DFT results

B3Al2As5 [C2], (100) surface, 8.2 Å film | PBEsol | calculated energy band gap: 0.76 eV
corundum-type In2O3 [R-3c], (0001) surface, 4.9 Å film | HSE06@PBE | calculated energy band gap: 2.60 eV; vs experimental value: bulk In2O3 (corundum type, R-3c): band gap = 3.0 eV (approximate)